DFT results

| Formula | Symmetry | Functional | Remark | E_mix (ref. Al₂S₃ and Al₂Se₃, both Imm2) [meV per atom] |
|---|---|---|---|---|
| Al₂Se₂S | #1 | SCAN | doubtful: it includes the strain energy of another functional's geometry | 5.315 |